DFT results

formula & symmetry & system & functional & result \\
\hline
LiNbO2F2 & P21 & (100) surface & r2SCAN meta-GGA & ionization potential 6.0 eV \\
hexagonal TlTaW$_{2}$Se$_{6}$ & P$\bar{6}$2m, #189 & - & r2SCAN+rVV10 & bulk modulus 46 GPa \\